DFT results

[PBEsol] Mg4Pt5Al (P4/mmm, tetragonal), Pt(Mg)^× defect (site 1 of 2), supercell of 40 atoms: density of states within about 0.4 eV of the Fermi energy = 0.300 states/eV per atom
[PBEsol] CoCu2 (I4/mmm, tetragonal), Fe(Cu) defect, with 25% iron: density of states within about 0.4 eV of the Fermi energy = 0.794 states/eV per atom, near-E_F spin polarization = -52.12 %, total magnetization of the cell = 5.61 μB, largest local spin magnetic moment μ_spin = 2.528 μB
[rev-vdW-DF2] TaS2 (R-3m): density of states within about 0.4 eV of the Fermi energy = 0.460 states/eV per atom
[SCAN] AlB2-type niobium diboride (P6/mmm, hexagonal): density of states within about 0.4 eV of the Fermi energy = 0.328 states/eV per atom
[PBEsol] HfFe6Zn6 (C2/m, monoclinic), V(Zn)^× defect (site 3 of 3), supercell of 26 atoms (remark: doubtful: it relaxed to a cell whose proportions differ from the given one's by over 8%): density of states within about 0.4 eV of the Fermi energy = 0.792 states/eV per atom, near-E_F spin polarization = -21.35 %, total magnetization of the cell = 21.87 μB, largest local spin magnetic moment μ_spin = 2.058 μB
[r²SCAN] Ti2W5C3N4 (P3m1, trigonal), P(N) defect (site 2 of 4), with 8.33% phosphorus: density of states within about 0.4 eV of the Fermi energy = 0.349 states/eV per atom
[HSE06] TiV2Sn (P4_2/mmc, tetragonal), Sn(Ti)^× defect, supercell of 32 atoms: density of states within about 0.4 eV of the Fermi energy = 0.767 states/eV per atom
[r²SCAN] SrVO2H (P4/mmm, tetragonal), Mn(V) defect, 1/8 substitution: density of states within about 0.4 eV of the Fermi energy = 0.244 states/eV per atom, near-E_F spin polarization = 98.74 %, total magnetization of the cell = 18 μB, largest local spin magnetic moment μ_spin = 3.507 μB
[MS-PBEl] Ni2Cu13 (P-1, triclinic): density of states within about 0.4 eV of the Fermi energy = 0.423 states/eV per atom
[HSE06] W3Mo (C2/m), neutral Mo vacancy, 32-atom cell: density of states within about 0.4 eV of the Fermi energy = 0.383 states/eV per atom
[LDA] Zr4NiSi4 (C2/m, monoclinic), V(Zr)^× defect (next to 3 Ni, 6 Si and 5 Zr), supercell of 27 atoms (remark: doubtful: the average over energy may be far from the value at the Fermi level itself, and can even change the other way): density of states within about 0.4 eV of the Fermi energy = 0.501 states/eV per atom
[HSE03] CoCuAl3 (R3m, rhombohedral): density of states within about 0.4 eV of the Fermi energy = 0.314 states/eV per atom, near-E_F spin polarization = -18.66 %, largest local spin magnetic moment μ_spin = 1.868 μB
[r²SCAN] MnCo2Sn (P4/mmm), neutral Mn vacancy, 32-atom cell: density of states within about 0.4 eV of the Fermi energy = 0.770 states/eV per atom, near-E_F spin polarization = -30.09 %, largest local spin magnetic moment μ_spin = 3.583 μB
[PBEsol] titanium (P6/mmm, hexagonal), Zn(Ti) defect (11-fold site), 1/36 substitution: density of states within about 0.4 eV of the Fermi energy = 1.164 states/eV per atom
[rev-vdW-DF2] Ta2RuCo2Ni3 (Amm2): density of states within about 0.4 eV of the Fermi energy = 0.781 states/eV per atom, near-E_F spin polarization = -23.36 %, largest local spin magnetic moment μ_spin = 0.543 μB
[r²SCAN] CrIr3 (Pm-3m, cubic), Ru(Ir) defect, 1/24 substitution (remark: doubtful): density of states within about 0.4 eV of the Fermi energy = 0.701 states/eV per atom, near-E_F spin polarization = 30.69 %, total magnetization of the cell = 10.99 μB, largest local spin magnetic moment μ_spin = 2.417 μB